Task: estimate the EV93 result for ZnSnCl6 (space group R-3).
Answer: calculated VBM–CBM gap 2.35 eV